Simulation summary

| compound | symmetry | case | method | remark | result |
|---|---|---|---|---|---|
| WSi2 | I4/mmm | substrate-free layer, 2.27 nm thick, parallel to the (110) plane, 10-layer slab | PBEsol + non-self-consistent spin-orbit coupling on rescaled r2SCAN geometries | - | density of states at the Fermi level 0.317 states/(eV atom) |
| pristine W(110) | - | tetrakis(dimethylamido)hafnium adsorbed on a full inhibitor layer of hexafluoroacetylacetone (enol) (bound by Hhfac → C5HO2F6* + ½ H2; 2.0 per nm²), less one molecule per cell,, 1.48 nm² of surface per supercell | optB88-vdW//r2SCAN+rVV10 | not checked against measurements | molecular adsorption energy (negative if bound) -1.47 eV |